Within ωB97M-V/C-PCM//B3LYP-D4, the aqueous oxidation of the Si-P bond of SiH2(OH)-PH2 (a cluster model of phosphorus-doped silicon) by H2O2 with HF (3 further explicit waters, etchant at 1 mol/L, its parts already together, an alternative to the lowest path found, multistep oxidation) (remark: this method missed its lab check) is found to have a Gibbs energy barrier at 25 °C (largest rise from the reactants or any minimum reached first) of 107.2 kJ/mol.